Simulation summary

Within r2SCAN+SOC, a neutral vacancy on the Ga sublattice (V_Ga) (site 4 of 4) in orthorhombic Ti3Ga5 (Pmmm, orthorhombic) (32-atom simulation cell) is found to have a density of states within about 0.4 eV of the Fermi energy of 0.532 states/eV per atom.
Neutral In on the Ti site (In_Ti) in tetragonal Ti2Ir2In (P4/mbm, tetragonal) (30-atom simulation cell) was studied in r²SCAN, where its density of states within about 0.4 eV of the Fermi energy equals 0.572 states/eV per atom.